Simulation summary

## Ta<sub>3</sub>Cu<sub>2</sub> in I4/mmm, neutral Ta vacancy defect (Vac<sub>Ta</sub>) (14-fold site), cell size N<sub>atoms</sub> = 25
LDA results
density of states within about 0.4 eV of the Fermi energy: 0.613 states/eV per atom

## MgBe2N2 in P-3m1, neutral N vacancy, 45-atom cell, from the pure elements
PET-OMat-S (machine-learned potential) results
defect formation enthalpy ΔH<sub>f</sub>: 4.80 eV

## CaPd6Bi in P4/mmm, Ti substituting for Ca, 1 in 4
MS-B86bl results
density of states within about 0.4 eV of the Fermi energy: 0.524 states/eV per atom

## PtTiNb<sub>2</sub>S<sub>8</sub> in P3m1, neutral Nb vacancy defect (Vac<sub>Nb</sub>) (site 1 of 2), 36-atom cell, chemical potentials of the pure elements
HSE06+D3(BJ) results
remark: doubtful: it includes the strain energy of another functional's geometry
defect formation enthalpy ΔH<sub>f</sub>: 6.06 eV

## IrRhZnIn in P-43m
PBEsol results
G<sub>VRH</sub>: 82.81 GPa
Young's modulus (Voigt–Reuss–Hill average): 218.7 GPa
single-crystal elastic constant C11: 278.4 GPa
single-crystal elastic constant C12: 165.2 GPa
single-crystal elastic constant C44: 106.9 GPa
highest phonon frequency at q = 0 for the cell used in the calculation: 237.8 1/cm

## (100)-oriented Pt<sub>2</sub>ZnGa<sub>2</sub> surface in P4/mbm, 10.4 Å thick film
r2SCAN results
surface energy: 1.54 J/m^2

## ordered W<sub>0.5</sub>Mo<sub>0.5</sub>STe in Pm
TM results
remark: doubtful: it includes the strain energy of another functional's geometry
formation enthalpy: -0.56 eV per atom

## Ba3Fe2PbO9 in P-3m1, neutral Pb-on-Fe antisite, 30-atom cell, from the pure elements
OFR2 results
remark: doubtful: it includes the strain energy of another functional's geometry
defect formation enthalpy ΔH<sub>f</sub>: 1.58 eV

## LaBi3, (100) film, about 9 Å thick ({110} on the underlying tetragonal axes), with Mg for the outermost Bi
PBEsol results
workfunction: 3.43 eV

## ordered Rb<sub>0.5</sub>K<sub>1.5</sub>NaAs in P3m1, neutral Rb vacancy defect (Vac<sub>Rb</sub>), cell size N<sub>atoms</sub> = 32
PBEsol results
remark: doubtful
M<sub>tot</sub> per cell: 0.488 μB
maximum atom-resolved spin moment: 0.060 μB

## ordered SnS<sub>1.5</sub>Se<sub>0.5</sub> in P3m1, Bi dopant on a Se site (Bi<sub>Se</sub>) (site 2 of 2), 25% Bi substitution
r2SCAN+rVV10 results
remark: doubtful
M<sub>tot</sub> per cell: 0.261 μB
maximum atom-resolved spin moment: 0.079 μB

## trimanganese silicide (Mn<sub>3</sub>Si) in Fm-3m
HSE06 results
density of states within about 0.4 eV of the Fermi energy: 0.329 states/eV per atom
spin polarization ratio near the Fermi energy: -85.87 %
maximum atom-resolved spin moment: 1.341 μB
measured: ordered moment = 1.72 μB (DO3, for Mn, B site)